Simulation summary

PBEsol gives the (110) surface of MgCu [P4mm] (8.8 Å film) an average nearest-neighbor distance ⟨d_NN⟩ of 2.543 Å, a film thickness (nucleus to nucleus) of 7.163 Å and a shortest interatomic contact of 2.378 Å.
r2SCAN+rVV10 predicts that rucklidgeite (PbBi2Te4) has an average volume per atom of 34.8 Å³/atom.
PBEsol gives the (100) surface of Sc2O3 [C2/m] (11.3 Å film) a γ_surf of 1.02 J m⁻².
PBE+D3 predicts that the (11-20) surface of HgZnSeTe [P3m1] (8.6 Å film) has an E_vac − E_VBM of 5.45 eV.